Simulation summary

Compound  Space group  Case  Theory  Remark  Tensile surface stress averaged over directions [N/m]
Pt3Si  Pnma  (011) surface, ending in Pt over PtSi  r²SCAN  -  2.9
orthorhombic In1 Sc2 Se4  #63  (023)-oriented surface, top layer a half layer of Se, then Se and Se  r²SCAN  -  -0.1
monoclinic Cl9 Na2 O2 Pr4  #11  (10-1)-oriented surface, top layer 2 Cl, then Cl  r²SCAN  4f levels left out  0.2
orthorhombic La1 Sn2  #65  (001)-oriented surface, top layer a half layer of La2Sn, then 3 Sn  r²SCAN  -  0.5